First-principles data

Compound & Symmetry & Functional & Calculated electronic band gap [eV] \\
\hline
CaHgO2 & P63/mmc & DD-RSH-CAM & 5.15 \\